compound; symmetry; functional; remark; enthalpy of formation [eV atom⁻¹]
Y3Ga2SnGe; Cm; hybrid DFT (HSE06); -; -0.81
Zr5Ga2C3; R-3m; TM; -; -0.88
Cd8S3Se4Te; P4/mmm; PET-OMat-S (machine-learned potential); -; -0.44
CdCu2S4Si; #40; r²SCAN+SOC; doubtful: it includes the strain energy of another functional's geometry; -0.50
CaCu2S3SeSi; #8; MACE-MPA-0 (machine-learned potential); -; -0.83
Al2Cu2Ru; #139; DFT-PBEsol; -; -0.44
GaIn5P4Sb2; #8; MACE-MPA-0 (machine-learned potential); -; -0.18
SbAlF6; R-3; LAK; doubtful: it includes the strain energy of another functional's geometry; -3.19
MoN4TiZr2; #10; DFT-PBEsol; -; -1.55
Ge4Ni3SnY2; #115; MACE-MPA-0 (machine-learned potential); -; -0.55
IrNO2F6; Cmmm; r²SCAN+D3(BJ); -; -1.20
AlV3; #123; DFT (LDA); doubtful: it includes the strain energy of another functional's geometry; -0.09